Task: estimate the r2SCAN result for Sn3Si3Bi [P-3].
Answer: mean atomic volume 29 Å³ per atom